Calculated properties

transition-state theory on r²SCAN+rVV10 predicts that the reaction O-Si(SiCl3)Cl2* + OH → O-Si(SiCl3)Cl(OH)* + Cl (ligand's substitution by a radical; following O-H* + Si2Cl6 → O-Si(SiCl3)Cl2* + HCl; the grafted Si is bonded to one O of the surface; SiCl3 = trichlorosilyl) on α-cristobalite SiO2(101) at a hydroxyl coverage of 4.9 nm⁻² (one OH per silanol Si) (cell area 1.63 nm²) (remark: not checked against measurements; a barrierless path may exist) has a log10(r/s⁻¹) per free site from the gas at 1 Torr and 200 °C of 4.7, a log10(r/s⁻¹) per free site from the gas at 1 Torr and 300 °C of 4.4, a log10(r/s⁻¹) per free site from the gas at 1 Torr and 400 °C of 4.1, a common logarithm of the rate coefficient in s⁻¹ for reaction from the adsorbed state at T = 100 °C of 11.5, a common logarithm of the rate coefficient in s⁻¹ for reaction from the adsorbed state at T = 200 °C of 11.6 and a common logarithm of the rate coefficient in s⁻¹ for reaction from the adsorbed state at T = 300 °C of 11.6. transition-state theory on r²SCAN+rVV10 predicts that the etch step (*Ge)(*GeH)2Ge(NH2) + H2O(g) → (*Ge)(*GeH)Ge(NH2)(OH) + *GeH2 (H2O breaking the Ge-Ge chain bond) on H-terminated Ge(110) (one H per surface Ge atom) (cell area 1.36 nm²) (remark: this method missed its lab check on barriers) has a log10(r/s⁻¹) for barrier crossing per vacant site from the gas at 1 Torr and 25 °C of -28.5, a log10(r/s⁻¹) for barrier crossing per vacant site from the gas at 1 Torr and 250 °C of -15.6, a log10(r/s⁻¹) for barrier crossing per vacant site from the gas at 1 Torr and 600 °C of -8.7, a common logarithm of the rate coefficient in s⁻¹ for crossing the barrier from the adsorbed state at 25 °C of -24.4, a common logarithm of the rate coefficient in s⁻¹ for crossing the barrier from the adsorbed state at 250 °C of -9.4 and a common logarithm of the rate coefficient in s⁻¹ for crossing the barrier from the adsorbed state at 600 °C of -1.4.